First-principles data

crystal & symmetry & method & avg. distance from Co to its 4 NNs [angstrom] \\
\hline
La4CoNi3O10 & P-1 & HSE06 & 1.873 \\